{"compound": "Fe4GaTi3", "space_group": "#123", "method": "GGA-PBEsol", "compression modulus [GPa]": 210}
{"compound": "cubic perovskite cesium tin chloride", "method": "GGA-PBEsol", "compression modulus [GPa]": 26}
{"compound": "CrFe2Ru", "space_group": "P4mm", "method": "PET-OMat-S (machine-learned potential)", "remark": "not the ground state", "compression modulus [GPa]": 170}
{"compound": "Al3Sb2Se", "space_group": "#71", "method": "r²SCAN", "compression modulus [GPa]": 69}
{"compound": "CdHg4Se4Te", "space_group": "#44", "method": "PET-OMat-S+D3(BJ) (machine-learned potential)", "compression modulus [GPa]": 46}
{"compound": "AlCFe2Ni", "space_group": "#123", "method": "r²SCAN", "remark": "doubtful", "compression modulus [GPa]": 182}
{"compound": "NaBaHgSb", "space_group": "F-43m", "method": "GGA-PBEsol", "compression modulus [GPa]": 29}
{"compound": "LuRu", "space_group": "#221", "method": "PET-OMat-S (machine-learned potential)", "compression modulus [GPa]": 123}
{"compound": "Ag2Cu2Ni3", "space_group": "#12", "method": "GGA-PBEsol", "compression modulus [GPa]": 172}
{"compound": "CaPb2Te3", "space_group": "#71", "method": "MACE-MPA-0 (machine-learned potential)", "compression modulus [GPa]": 37}
{"compound": "BaO3Tl", "space_group": "#221", "method": "MACE-MPA-0 (machine-learned potential)", "compression modulus [GPa]": 76}
{"compound": "Hf5Mn4Ru", "space_group": "#123", "method": "LDA", "remark": "doubtful", "compression modulus [GPa]": 184}
{"compound": "Cs3NbO8", "space_group": "#121", "system": "in the Rb3NbO8 lattice", "method": "r²SCAN", "compression modulus [GPa]": 62}
{"compound": "BaMgZn2", "space_group": "#160", "method": "PET-OMat-S (machine-learned potential)", "compression modulus [GPa]": 25}
{"compound": "Bi2KNaRb4", "space_group": "#187", "method": "PET-OMAD-S (machine-learned potential)", "compression modulus [GPa]": 11}
{"compound": "CuFeSb", "space_group": "#129", "method": "r²SCAN", "compression modulus [GPa]": 106}
{"compound": "Au2SnP2", "space_group": "P-3m1", "method": "PET-MAD-S 1.6 (machine-learned potential)", "compression modulus [GPa]": 84}
{"compound": "La2Pd4Sn3Si", "space_group": "P-4m2", "method": "GGA-PBEsol", "compression modulus [GPa]": 109}
{"compound": "BaCu2F2S2Sr", "space_group": "#99", "method": "GGA-PBEsol", "compression modulus [GPa]": 72}
{"compound": "Au4Mg3Nb", "space_group": "#123", "method": "r²SCAN", "compression modulus [GPa]": 111}
{"compound": "AgCuLi5", "space_group": "#44", "method": "MACE-MPA-0 (machine-learned potential)", "compression modulus [GPa]": 26}
{"compound": "P", "space_group": "P2/m", "observed": "P (black, Cmce): bulk modulus 30.4 GPa (298 K, isothermal)", "method": "BEEF-vdW", "compression modulus [GPa]": 24}
{"compound": "CRhY", "space_group": "#131", "method": "GGA-PBEsol", "compression modulus [GPa]": 150}
{"compound": "HgZr4", "space_group": "#12", "method": "PET-OMat-S (machine-learned potential)", "compression modulus [GPa]": 86}
{"compound": "C2Si2Ta3Ti", "space_group": "#156", "method": "GGA-PBEsol", "compression modulus [GPa]": 218}
{"compound": "TaS", "space_group": "P63/mmc", "method": "PET-OMat-S (machine-learned potential)", "compression modulus [GPa]": 198}
{"compound": "In2IrMg4Ni", "space_group": "#187", "method": "r²SCAN", "compression modulus [GPa]": 82}
{"compound": "Y2MnPt3Si4", "space_group": "P-4m2", "method": "SevenNet-0 (machine-learned potential)", "compression modulus [GPa]": 129}
{"compound": "Ta2TiW8", "space_group": "#12", "method": "EAM (force field)", "compression modulus [GPa]": 254}
{"compound": "Li5PTe", "space_group": "#123", "system": "in the Li5PSe lattice", "method": "GGA-PBEsol", "compression modulus [GPa]": 55}
{"compound": "AgAlSiO4", "space_group": "I-4", "method": "GGA-PBEsol", "compression modulus [GPa]": 86}
{"compound": "HfTi2PdNi3P4", "space_group": "Pm", "system": "on the lattice of HfTi2PdNi3As4", "method": "GGA-PBEsol", "compression modulus [GPa]": 108}